a single Rh adatom at a B step (with a triangular microfacet), with Ag in every second site of its edge, of Rh(111) was studied in RPBE (remark: the same calculation in r2SCAN+rVV10 missed its lab check on barriers; the adatom is metastable, as it's lower once it enters or rearranges the surface; the added element's arrangement is assumed), where its hop barrier on the terrace at the top of the step equals 0.215 eV, its activation energy for adatom hopping along the foot of the step equals 0.516 eV, its barrier for adatom descent by rolling over the step edge, from the upper-edge site equals 1.219 eV, its ΔEES for the hopping mechanism, ETS(descent) − ETS(terrace) equals 0.915 eV, its Ea for step descent by exchange (initial state at the upper step edge) equals 0.370 eV and its excess energy of the exchange-descent transition state over the terrace-diffusion transition state equals 0.066 eV.
a single Au adatom at an A step (with a square microfacet) of Cu(111) was studied in r2SCAN+rVV10 (remark: this method missed its lab check on barriers), where its hop barrier on the terrace at the top of the step equals 0.070 eV, its activation energy for adatom hopping along the foot of the step equals 0.308 eV, its barrier for adatom descent by rolling over the step edge, from the upper-edge site equals 0.487 eV, its ΔEES for the hopping mechanism, ETS(descent) − ETS(terrace) equals 0.375 eV, its Ea for step descent by exchange (initial state at the upper step edge) equals 0.312 eV and its excess energy of the exchange-descent transition state over the terrace-diffusion transition state equals 0.200 eV.
a single Ru adatom at an A step (with a square microfacet) of Pt(111) was studied in DFT (PBEsol) (remark: the same calculation in r2SCAN+rVV10 missed its lab check on barriers; the adatom is metastable, as it's lower once it enters or rearranges the surface), where its hop barrier on the terrace at the top of the step equals 0.193 eV, its activation energy for adatom hopping along the foot of the step equals 1.020 eV, its barrier for adatom descent by rolling over the step edge, from the upper-edge site equals 0.640 eV, its ΔEES for the hopping mechanism, ETS(descent) − ETS(terrace) equals 0.190 eV, its Ea for step descent by exchange (initial state at the upper step edge) equals 0.141 eV and its excess energy of the exchange-descent transition state over the terrace-diffusion transition state equals -0.309 eV.
Within r2SCAN+rVV10, a single Cu atom adsorbed at a close-packed step of Ta(110) (remark: this method missed its lab check on barriers; the program warned about an electronic state; the slab's magnetism may be an artefact) is found to have a hop barrier on the terrace at the top of the step of 0.334 eV, a barrier for adatom descent by rolling over the step edge, from the upper-edge site of 0.701 eV, a ΔEES for the hopping mechanism, ETS(descent) − ETS(terrace) of 0.509 eV, an Ea for step descent by exchange (initial state at the upper step edge) of 0.978 eV and an excess energy of the exchange-descent transition state over the terrace-diffusion transition state of 0.785 eV.